Crystal	Space group	System	Theory	Work function [eV]
Rh₂Ge(100) surface	Pnma, No. 62	10.8 Å slab	HISS	4.63